[optB88-vdW//rev-vdW-DF2] reaction Cu(acac)2* → Cu(CH3C(O)CHC(CH2)O)(acac)* + H* on Al-terminated θ-CuAl2(001), acac: acetylacetonate (remark: the same calculation in rev-vdW-DF2 missed its lab check; a bond is so stretched that an adsorbate may be little more than its pieces; it probably has a faster way to split): transition-state energy relative to the adsorbed reactant = 0.92 eV